SiMe3(NHSiMe3) adsorbed on amorphous SiO2 with 4.1 Si-CH3 per nm², coverage 0.69 per nm², intact by ωB97M-V//r2SCAN+rVV10 (remark: not checked against measurements; one small patch, and a learned potential made the glass) → adsorption energy, defined as E(adsorbate/surface) − E(surface) − E(free adsorbate) -0.70 eV